Within DFT-LDA, orthorhombic Ta-Pd compound TaPd₂ (Immm) ((001) in-plane biaxial strain of +2.4%) is found to have a Fermi velocity averaged over the Fermi surface of 5.211 10⁵ m/s, a total energy per atom referenced to zero strain of 21.78 meV per atom and an average in-plane stress (tensile positive) of 9.573 GPa.
hexagonal Sr-Zn-Ag compound SrZnAg (P6̄m2) (using the SrAuAg cell parameters) was studied in HSE06 hybrid DFT (remark: doubtful), where its Fermi velocity averaged over the Fermi surface equals 6.402 10⁵ m/s.
Within HISS, cubic Nb-Ta-Mo compound NbTa₂Mo (F4̄3m) (using the NbW₂Mo cell parameters) (remark: doubtful) is found to have a Fermi velocity averaged over the Fermi surface of 7.299 10⁵ m/s.
Within HSE06 hybrid DFT, tetragonal Ca-Pt-Li compound CaPtLi₂ (P4/mmm) (remark: doubtful) is found to have a Fermi velocity averaged over the Fermi surface of 6.064 10⁵ m/s.
trigonal CuGaSe₂ (CGSe) (P3m1) was studied in DFT-LDA (remark: doubtful), where its Fermi velocity averaged over the Fermi surface equals 2.743 10⁵ m/s.
β″-Al₃Mg (using the MgGa₃ cell parameters) was studied in r2SCAN meta-GGA (remark: doubtful), where its Fermi velocity averaged over the Fermi surface equals 13.41 10⁵ m/s.
Within LDA (VWN), tetragonal Zr-Zn-Al compound ZrZnAl₂ (P4/mmm) (using the ZrAuAl₂ cell parameters) (remark: doubtful) is found to have a Fermi velocity averaged over the Fermi surface of 7.790 10⁵ m/s.
Within vdW-DF3-opt2, orthorhombic HfSi (hafnium monosilicide) (Cmcm) (remark: doubtful) is found to have a Fermi velocity averaged over the Fermi surface of 5.230 10⁵ m/s.
NiAs-type scandium monotelluride (P6₃/mmc) (+3% [112̄0] uniaxial strain) was studied in TM (remark: doubtful), where its Fermi velocity averaged over the Fermi surface equals 3.055 10⁵ m/s.
cubic AsCu₃ (Pm3̄m) (at a pressure of 3 GPa) was studied in r2SCAN meta-GGA (remark: doubtful), where its Fermi velocity averaged over the Fermi surface equals 9.591 10⁵ m/s.
tetragonal Ti-Rh-Pt-Al compound TiRhPtAl (I4̄m2) (using the TiCoPtAl cell parameters) was studied in DFT (PBEsol), where its Fermi velocity averaged over the Fermi surface equals 3.034 10⁵ m/s.
Within HSE06 hybrid DFT, hexagonal In-Cu compound InCu₃ (P6̄m2) is found to have a Fermi velocity averaged over the Fermi surface of 10.97 10⁵ m/s.
Within rSCAN, L12 Ni₃Ge ((111) in-plane biaxial strain of -3%) is found to have a Fermi velocity averaged over the Fermi surface of 1.635 10⁵ m/s.
tetragonal In-Pt-Ag compound In₂PtAg (P4/mmm) was studied in r2SCAN meta-GGA (remark: doubtful), where its Fermi velocity averaged over the Fermi surface equals 8.874 10⁵ m/s.
Within BEEF-vdW, MgCdZn2 (I4/mmm) (remark: doubtful) is found to have a Fermi velocity averaged over the Fermi surface of 11.53 10⁵ m/s.
Within r2SCAN meta-GGA, tetragonal Cu-Ag-Sn compound CuAg₂Sn (I4/mmm) (remark: doubtful) is found to have a Fermi velocity averaged over the Fermi surface of 10.66 10⁵ m/s.